[r²SCAN+rVV10] alpha-cristobalite SiO₂ (101) surface, single silanol coverage 4.9 /nm², reaction O-BCl2* + H2O + H2O → O-BCl(OH)* + HCl + H2O (co-reactant's ligand exchange; following O-H* + BCl3 → O-BCl2* + HCl; the grafted B is bonded to one O of the surface), 1.63 nm² simulation cell: zero-point correction to Ea from the adsorbed state = -0.05 eV, zero-point energy correction to the transition-state energy relative to the separated reactants = 0.18 eV, zero-point correction to the co-adsorption energy of both molecules before reaction = 0.22 eV, zero-point energy correction to the reaction energy from the separated reactants to the separated products = -0.01 eV